Computed values

Na3BP2 (P2_1/c) / HSE06+D3 / total magnetic moment per atom: 0.0 μB per atom